Computed values

neodymium aluminum oxide (No. 167) by DFT-r2SCAN → volumetric mass density 6.87 g/cm^3, formation energy with respect to competing phases -74 meV/atom [experiment: density 7030 kg/m³]
SrGaP (No. 62) by DFT-r2SCAN → volumetric mass density 4.29 g/cm^3, formation energy with respect to competing phases 13 meV/atom, cohesive energy 3.62 eV per atom, DOS at the Fermi level 0.03 per eV per atom
L12 ScRh$_3$ by DFT-r2SCAN → volumetric mass density 9.93 g/cm^3, formation energy with respect to competing phases -45 meV/atom, cohesive energy 5.73 eV per atom, DOS at the Fermi level 0.87 per eV per atom
CoNiPt$_2$ (No. 123) by DFT-r2SCAN → volumetric mass density 15.84 g/cm^3, formation energy with respect to competing phases -4 meV/atom, cohesive energy 5.33 eV per atom, DOS at the Fermi level 0.72 per eV per atom
AuAsS (No. 4) by r2SCAN+rVV10 → volumetric mass density 7.49 g/cm^3, formation energy with respect to competing phases 161 meV/atom, cohesive energy 3.26 eV per atom
Hg$_5$Se (No. 12) by r2SCAN+rVV10 → volumetric mass density 11.94 g/cm^3, cohesive energy 1.11 eV per atom, DOS at the Fermi level 0.28 per eV per atom
CsBiMnCl$_6$ (No. 149) by r2SCAN+U+rVV10 → volumetric mass density 3.29 g/cm^3, formation energy with respect to competing phases 38 meV/atom
Pd$_5$Al$_6$ (No. 164) by DFT-r2SCAN → volumetric mass density 6.98 g/cm^3, formation energy with respect to competing phases 34 meV/atom, cohesive energy 4.66 eV per atom, DOS at the Fermi level 0.29 per eV per atom
RbMn2Se4 (P2/m) by DFT-r2SCAN → volumetric mass density 4.38 g/cm^3, formation energy with respect to competing phases 35 meV/atom, cohesive energy 3.36 eV per atom, DOS at the Fermi level 0.54 per eV per atom
Sc$_6$Se$_2$S$_3$ (No. 12) by DFT-r2SCAN → volumetric mass density 3.99 g/cm^3, formation energy with respect to competing phases 53 meV/atom, cohesive energy 5.26 eV per atom, DOS at the Fermi level 0.47 per eV per atom
TiVGaN (No. 186), non-spin-polarized by DFT-r2SCAN → volumetric mass density 6.23 g/cm^3, cohesive energy 5.33 eV per atom, DOS at the Fermi level 0.586 per eV per atom
CuBe$_2$GaSe$_4$ (No. 121) by r2SCAN+rVV10 → volumetric mass density 5.05 g/cm^3, formation energy with respect to competing phases 25 meV/atom, cohesive energy 3.94 eV per atom
Ag2MgSiTe4 (I-42m) by DFT-r2SCAN → volumetric mass density 5.17 g/cm^3, formation energy with respect to competing phases 17 meV/atom, cohesive energy 2.98 eV per atom
Dy2CO (R-3m) by DFT-r2SCAN → volumetric mass density 9.64 g/cm^3, formation energy with respect to competing phases 20 meV/atom
Ag2BiO3 (Pnn2) by DFT-r2SCAN → volumetric mass density 8.60 g/cm^3, formation energy with respect to competing phases -3 meV/atom, cohesive energy 3.40 eV per atom
silver(II) hexafluoroantimonate (No. 2) by DFT-r2SCAN → volumetric mass density 4.43 g/cm^3, formation energy with respect to competing phases -15 meV/atom, cohesive energy 3.47 eV per atom